Formula & Symmetry & System & Method & Remark & Result \\
\hline
trigonal Ti$_{5}$NbC$_{2}$N$_{4}$ & P3m1 & neutral C vacancy (site 1 of 2), 48-atom supercell & HSE06 & doubtful: the cells may differ in a second way, such as a distortion that only some of them made, so their differences needn't come from the stated change & density of states within about 0.4 eV of the Fermi level 0.280 states/eV per atom \\
orthorhombic Na$_{2}$CoSe$_{2}$ & Ibam & - & PBEsol & not the ground state & density of states within about 0.4 eV of the Fermi level 0.689 states/eV per atom; spin polarisation near the Fermi level -44.98 %; largest spin moment on one atom 2.075 μB \\
Ba2Au3Sn4Ge & P-4m2 & neutral Sn vacancy (site 2 of 3), 30-atom cell & PBEsol & - & density of states within about 0.4 eV of the Fermi level 0.388 states/eV per atom \\
triclinic Cu$_{3}$Nb$_{2}$O$_{8}$ & P-1 & Ce substituting for Nb, 1 out of 4 & optPBE-vdW & not the ground state & density of states within about 0.4 eV of the Fermi level 0.378 states/eV per atom; spin polarisation near the Fermi level -9.47 %; net spin moment of the cell 2.646 μB; largest spin moment on one atom 0.504 μB \\
RhAuCu2 & P4/mmm & - & SG4 & - & density of states within about 0.4 eV of the Fermi level 0.961 states/eV per atom \\
SnGe13 & Imm2 & neutral Sn-on-Ge antisite (site 6 of 7), 28-atom cell & BEEF-vdW & - & density of states within about 0.4 eV of the Fermi level 0.041 states/eV per atom \\
cubic HfRu$_{2}$Ge & Fm-3m & Sb substituting for Ge, 1 out of 8 & HSE06 & - & density of states within about 0.4 eV of the Fermi level 0.391 states/eV per atom \\
AuSnSb & P213 & S substituting for Sb, 1 in 8 & HSE06 & - & density of states within about 0.4 eV of the Fermi level 0.307 states/eV per atom \\
rhombohedral Ca$_{2}$Rh$_{3}$Zn & R-3m & Ga substituting for Zn, 1 out of 4 & PBEsol & - & density of states within about 0.4 eV of the Fermi level 0.831 states/eV per atom \\
tetragonal Ag$_{2}$In$_{5}$ & I4/mmm & Al substituting for In (site 2 of 3), 1 out of 25 & HSE12 & - & density of states within about 0.4 eV of the Fermi level 0.336 states/eV per atom \\
La2PTe & R-3m & S substituting for Te, 1 in 7 & LDA & - & density of states within about 0.4 eV of the Fermi level 0.382 states/eV per atom \\
rhombohedral YPdAu$_{4}$ & R3m & - & HSE06 & - & density of states within about 0.4 eV of the Fermi level 0.367 states/eV per atom \\
hexagonal BaIrO$_{3}$ & P6$_{3}$mc & - & PBEsol & - & density of states within about 0.4 eV of the Fermi level 0.453 states/eV per atom \\
tetragonal Nb$_{5}$Te$_{4}$ & I4/m & - & WC & - & density of states within about 0.4 eV of the Fermi level 0.649 states/eV per atom \\
tetragonal SrAg$_{6}$Sn$_{2}$ & P4/mmm & neutral Sr vacancy, 36-atom supercell & BEEF-vdW & - & density of states within about 0.4 eV of the Fermi level 0.340 states/eV per atom \\
orthorhombic TiMo$_{2}$NbSe$_{8}$ & Pmm2 & Te substituting for Se (next to 1 Mo and 2 Ti), 1 out of 16 & SOGGA11 & - & density of states within about 0.4 eV of the Fermi level 0.612 states/eV per atom \\